Computed values

Q: What does GGA-PBEsol give for Sr2CuO2Cl2 (I4/mmm, #139) (+3% strain along [110], no Poisson relaxation)?
A: The density of states within about 0.2 eV of the Fermi level is 0.134 states/eV per atom, the energy relative to the unstrained cell is 7.461 meV/atom and the uniaxial stress, positive in tension is 4.682 GPa.

Task: estimate the AM05+U+SOC result for SrCu2Ga2 (P4/nmm).
Answer: density of states within about 0.2 eV of the Fermi level 0.485 states/eV per atom

Task: estimate the GGA-PBEsol result for HfAu8 (I4/mmm).
Answer: density of states within about 0.2 eV of the Fermi level 0.466 states/eV per atom

Task: estimate the r²SCAN result for Ti2CuAl2 intermetallic (I4mm, #107) (-1% (001) biaxial strain).
Answer: density of states within about 0.2 eV of the Fermi level 0.619 states/eV per atom, energy relative to the unstrained cell 1.821 meV/atom and mean in-plane stress, positive in tension -1.647 GPa